First-principles data

| crystal | symmetry | system | theory | IP [eV] |
|---|---|---|---|---|
| SnIn2Te | I-42d | (110) surface | r2SCAN+rVV10 | 4.7 |
| zinc tungsten oxide | P2/c | (010) surface | r2SCAN+rVV10 | 7.4 |
| cubic lanthanum aluminum oxide | Pm-3m | (211) surface | r2SCAN | 6.5 |
| MgHgCd2S4 | I-42m | (102) surface | r2SCAN | 6.3 |